| Formula | Space group | Functional | ΔEf [eV atom⁻¹] |
|---|---|---|---|
| Ga5Se7 | R-3 | r²SCAN+rVV10 | -0.54 |
| Li3Sb2(PO4)3 | P21/c | r2SCAN meta-GGA | -2.21 |